formula  space group  functional  result
Cr2Pd8V  C2/m, #12  DFT (r2SCAN)  abs(CQ) for Cr 2.72 MHz; max. NQR freq. (Cr) 1.53 MHz
Ni2RuInC  P4/mmm  DFT (r2SCAN)  abs(CQ) for Ru 79.3 MHz; max. NQR freq. (Ru) 23.8 MHz; electric field gradient Vzz at In 8.72 ×10²¹ V/m²; In-site field-gradient asymmetry parameter 0.00; abs(CQ) for In 163 MHz; max. NQR freq. (In) 27.1 MHz